Computed values

Calculations on an unsupported (001) nanosheet comprising 3 cationic layers of orthorhombic Pca21-HfO₂ (c-axis polarization, per 26 Å² cell: 1 extra OH⁻ on the positive side, 1 extra H⁺ on the negative side) with LDA on r²SCAN+rVV10 geometries (remark: not checked against measurements; the bare film is only metastable) yield an E_ads per charge pair put on the faces of the bare film by taking up H₂O (negative if favourable) of -3.909 eV.
Calculations on a free-standing (110) film of 6 cation layers cut from tetragonal (P42/nmc) Hf0.5Zr0.5O2 (indexed on a 3.6 × 3.6 × 5.2 Å cell, Hf and Zr in alternate planes, with 1 × (O replaced by 2 F) on each face per 26 Å² cell) with PBEsol on r²SCAN+rVV10 geometries (remark: not checked against measurements; the bare film is only metastable; it may have no barrier to the lower form; only metastable) yield a formation energy of the F-substituted slab from the clean slab and HF with loss of H₂O, per O replaced by 2 F (negative if favourable) of -2.515 eV.
Calculations on an unsupported (011) nanosheet comprising 8 cationic layers of orthorhombic Pca21-ZrO₂ (P ∥ c, 2 H₂O(ads) per face, 38 Å² cell) with r²SCAN+rVV10 (remark: this method missed its lab check; includes the effect of the field from its faces' net charge; the bare film is only metastable; it may have no barrier to the lower form; only metastable) yield a [E(slab + n H₂O) − E(bare slab) − n E(H₂O)]/n of -1.706 eV.